Computed values

crystal & space group & system & theory & surface energy per unit area [J m-2] \\
\hline
CeReB$_{4}$ & Pbam, #55 & (211) surface plane, 4 B termination above ReB$_{2}$ & r2SCAN & 2.35 \\
SrIrIn$_{2}$ & Cmcm, #63 & (001) surface plane, In termination above SrIr & r2SCAN & 0.93 \\